DFT results

## Y5Te3 (space group P63/mcm)
r²SCAN+rVV10 results
K_0: 69 GPa